First-principles data

monoclinic CaAg₆In₆ in C2/m, No. 12, V_In⁰ defect (site 2 of 3), 26-atom supercell, referenced to the pure elements / SOGGA (remark: doubtful: it includes the strain energy of another functional's geometry) / formation energy: 1.41 eV
tetragonal BaScAu in P4/nmm, No. 129 / vdW-DF2 / density of states within about 0.4 eV of the Fermi level: 1.266 states/eV per atom
trigonal Ca₂MgAg₃ in P3̄m1, No. 164, (101̄0) facet, 13.0 Å thick / r2SCAN / mean distance to the nearest neighbour: 2.942 Å / distance between the film's outermost nuclei: 12.09 Å / shortest distance between two atoms: 2.828 Å
orthorhombic CdHg₃Se₂S₂ in Cmm2, No. 35 / Stillinger-Weber (force field) / transverse speed of sound in a polycrystal: 1.830 km/s / elastic Debye temperature: 204.6 K
orthorhombic In₂NP in Pmm2, No. 25, Inᵢ⁰ defect, 24-atom supercell, referenced to the pure elements / r2SCAN / formation energy: 3.61 eV
rhombohedral Cs₂InBiI₆ in R3, No. 146 / r2SCAN0 (remark: doubtful) / computed band gap: 1.91 eV
hexagonal SrZnOTe in P6₃mc, No. 186 / PBEsol / lowest optical phonon at the zone centre (negative if imaginary): 41.34 cm⁻¹ / mean electronic relative permittivity: 6.245 / long-wavelength refractive index (mean over directions): 2.499
Rb2Sb2Al2O7 in P-3m1, F substituting for O (5-fold site), 1 in 14 / PBEsol (remark: doubtful: two programs disagree under PBEsol) / largest spin moment on one atom: 0.079 μB
tetragonal Hg₃STe₂ in I4̄m2, No. 119 / PBEsol / shear modulus (Hill average): 13.50 GPa / Young's modulus (Hill average): 36.94 GPa / elastic constant C11: 72.06 GPa / elastic constant C12: 28.53 GPa / elastic constant C13: 40.79 GPa / elastic constant C33: 54.82 GPa
rhombohedral Pt₂NiAg in R3̄m, No. 166, (112̄0) facet, 8.2 Å thick / HSE06 (remark: doubtful: it includes the strain energy of another functional's geometry) / surface energy: 1.69 J/m2
hexagonal Ti₃Ir₂Ge₃ in P6̄2m, No. 189 / r2SCAN / density of states within about 0.4 eV of the Fermi level: 0.578 states/eV per atom
orthorhombic TiMoSi in Pnma, No. 62, (001) facet, 16.1 Å thick / r2SCAN+D3(BJ)-ATM / work function: 4.43 eV
monoclinic Pb₄S₃Se in P2₁/m, No. 11, (010) facet, 10.5 Å thick / BLYP / electron affinity: 3.48 eV
NbSeTe in R3m, sheet, 2 layers / LDA (remark: doubtful) / work function: 5.48 eV
tetragonal Ti₂ZnAl in P4/mmm, No. 123 / PBEsol / volume: 15.3 Å³/atom
NaIrPb2O6 in R3, V substituting for Pb (site 1 of 2), 1 in 6 / r2SCAN / lattice constant a: 5.493 Å / lattice constant c: 15.34 Å / mean distance from the doped site to its 6 nearest neighbours: 1.960 Å / change in volume per atom: -1.657 %